Calculated properties

Task: estimate the r²SCAN+rVV10 result for V$_{2}$Au$_{3}$P$_{3}$ (space group R$\bar{3}$m).
Answer: atomic volume 15.5 Å3/atom

Task: estimate the HSE06 result for K$_{4}$MnGa$_{3}$O$_{8}$(OH)$_{4}$ (space group P$\bar{4}$).
Answer: calculated E$_{gap}$ 1.87 eV